{"formula": "CuNbO3", "sg": "R3c", "xc": "r2SCAN+U", "remark": "with most of the surface rearranged", "ECS flatness": 1}
{"formula": "Ba4Al6O13", "sg": "R32", "xc": "r2SCAN", "ECS flatness": 1.86, "formation energy of a 5 nm nanoparticle [eV per atom]": -3.147}